When Mg4IrPdSi2 [P-6m2] is calculated with r2SCAN, the mean linear thermal expansion (1000 K) is 12.7 ppm/K.

When Al₆C₃N₂ [R-3m] is calculated with r2SCAN, the mean linear thermal expansion (1300 K) is 7.2 ppm/K.